formula  space group  functional  result
TaLi2O3  C2/m  r2SCAN shifted to the HSE06 gap  n(0) 2.20; high-frequency dielectric constant 4.86; 589 nm refractive index 2.79; Δn (long-wavelength limit) 0.556; Δn at 589 nm 1.453; absorption threshold for vertical transitions at α = 1 μm⁻¹ 2.04 eV
Mo4Cu3O12  R-3  r2SCAN+U shifted to the HSE06 gap  n(0) 4.18; high-frequency dielectric constant 17.5; 589 nm refractive index 2.27; Δn (long-wavelength limit) 0.880; Δn at 589 nm 0.272; absorption threshold for vertical transitions at α = 1 μm⁻¹ 0.34 eV
Rb2TeSe2  Imm2  r2SCAN+rVV10 shifted to the HSE06 gap  n(0) 2.74; high-frequency dielectric constant 7.51; 589 nm refractive index 3.41; Δn (long-wavelength limit) 1.239; Δn at 589 nm 2.046; absorption threshold for vertical transitions at α = 1 μm⁻¹ 2.19 eV
Mo3LiRbO10  Pnma  r2SCAN shifted to the HSE06 gap  n(0) 2.02; high-frequency dielectric constant 4.07; 589 nm refractive index 2.08; Δn (long-wavelength limit) 0.026; Δn at 589 nm 0.016; Abbe number 23